Simulation summary

Q: What does EV93 give for YAgSe2 in C2?
A: The CBM effective mass is 0.52 m0.

Task: estimate the AM05 result for Sr2AlVO6 in Fm-3m (remark: doubtful).
Answer: CBM effective mass 1.18 m0